OH-terminated amorphous HfO2 (6.7 OH nm⁻²), surface Hf atom (bonded to 6 O, and to F of the adsorbate; 3.3 Å below the adsorbate-free surface's top heavy atom; one of 2 alike) beside reacted F2 (split into 2 × F (on Hf)), 0.84 nm⁻² coverage | HSE06 ΔSCF on r2SCAN+rVV10 geometries (remark: its lab check passed, but had no case like this; one small patch, and a learned potential made the glass; other products may be lower; less sure for a transition metal in a compound) | Hf 4f7/2 core-level shift with respect to the substrate line 0.35 eV